Q: What does r2SCAN give for K₂Ti₄O₉ (space group No. 12) (temperature: 300 K)?
A: The median speed of the phonons responsible for heat conduction along the hardest heat-flow direction is 2.4 km/s and the median lifetime of phonons carrying heat along the worst-conducting direction is 9.8 ps.

Task: estimate the HSE06 result for the Pt 4f7/2 core level of PtSeS (space group P3m1).
Answer: binding energy EB (E_VBM = 0) 72.18 eV

Task: estimate the r2SCAN+SOC result for free carriers (electrons) in LiLa₂VO₆ (space group No. 2) (remark: The electrons are so heavy that they may hop rather than move in bands, which the calculation assumes).
Answer: thermoelectric power at 300 K and a carrier density of 1e+18 cm⁻³ -780 μV/K, thermoelectric power at 300 K and a carrier density of 1e+19 cm⁻³ -582 μV/K, thermoelectric power at 300 K and a carrier density of 1e+20 cm⁻³ -384 μV/K and thermoelectric power at 300 K and a carrier density of 1e+21 cm⁻³ -185 μV/K

Q: What does r2SCAN give for LaMg₂ZnP₃ (space group No. 194)?
A: The E above hull is 0.0 meV/atom, the E_coh is 3.71 eV/atom and the theoretical density is 3.61 g/cm^3.

Q: What does HSE06 give for Na2PdP2O7 (space group C2/c)?
A: The clamped-ion dielectric permittivity ε(∞) is 2.68, the refractive index is 1.64, the linear birefringence is 0.022, the reflectivity below the band gap is 0.058 and the optical polarizability is 13.3 Å³ per formula unit.

Q: What does r2SCAN give for TiPtSi (space group No. 216)?
A: The maximum thickness-shear-mode (TSM) coupling coefficient k² is 0.5 %, the maximum effective transverse piezoelectric stress constant of a clamped thin film is 0.30 C m⁻² and the largest energy harvesting figure of merit e31,f²/ε is 0.48 GPa.

Task: estimate the r2SCAN result for LaYO₂(CN₂) (space group No. 156) (temperature: 300 K).
Answer: frequency at 50% cumulative lattice thermal conductivity 80 cm-1 and frequency at 90% cumulative lattice thermal conductivity 154 cm-1

Task: estimate the r2SCAN result for TlInS₂ (space group No. 166) (remark: without LO-TO splitting).
Answer: top zone-centre optical mode 279 cm-1

Q: What does r2SCAN+U give for Sr₃FeTiO₇ (space group No. 107) (remark: has imaginary modes; without LO-TO splitting)?
A: The top zone-centre optical mode is 657 cm-1.

Task: estimate the r2SCAN+SOC result for p-type carriers in GaN.
Answer: thermoelectric power at 900 K and a carrier density of 1e+18 cm⁻³ 767 μV/K, thermoelectric power at 900 K and a carrier density of 1e+19 cm⁻³ 569 μV/K, thermoelectric power at 900 K and a carrier density of 1e+20 cm⁻³ 372 μV/K and thermoelectric power at 900 K and a carrier density of 1e+21 cm⁻³ 184 μV/K

Q: What does HSE06+SOC give for SrAgAs (space group No. 194)?
A: The intrinsic carrier concentration at 300 K is 1.3e+15 cm⁻³, the intrinsic carrier concentration at 600 K is 1.2e+17 cm⁻³ and the intrinsic carrier concentration at 900 K is 8.9e+17 cm⁻³.

Task: estimate the r2SCAN result for CaMgGeO4 (space group Pnma).
Answer: s11(0 K) 8.60 1/TPa, s22(0 K) 7.91 1/TPa, s33(0 K) 5.23 1/TPa, s12(0 K) -2.93 1/TPa, s13(0 K) -1.42 1/TPa and s23(0 K) -1.52 1/TPa

Task: estimate the r2SCAN result for IrSiS (space group P21/c).
Answer: cohesive energy per atom with spin-orbit coupling (SOC) 5.36 eV/atom

Task: estimate the r2SCAN result for iridarsenite (IrAs₂) (space group No. 14) (temperature: 600 K).
Answer: size of cubic forces relative to harmonic forces in per cent for classical thermal motion 16, four-phonon percentage of the total scattering rate of heat-carrying phonons 4 and wave-like tunneling share of κL in percent 1

Q: What does HSE06+SOC give for p-type carriers in SrTiV₂O₈ (space group No. 12)?
A: The largest ratio of power factor to scattering time at 300 K is 8.5 ×10¹⁰ W/(m K² s), the largest ratio of power factor to scattering time at 600 K is 19 ×10¹⁰ W/(m K² s) and the largest ratio of power factor to scattering time at 900 K is 26 ×10¹⁰ W/(m K² s).

Q: What does r2SCAN give for ordered CoGa₀.₇₅Al₀.₂₅ (space group No. 123)?
A: The Co phonon band center is 206 cm-1, the Ga phonon band center is 195 cm-1 and the Al phonon band center is 323 cm-1.